Calculated properties

| Compound | Space group | Functional | Remark | Formation energy [eV/atom] |
|---|---|---|---|---|
| Fe2Pt | R32 | optB86b-vdW | doubtful: it includes the strain energy of another functional's geometry | 0.0 |
| InGa2Al3P6 | Cm | SevenNet-l3i5 (machine-learned potential) | - | -0.5 |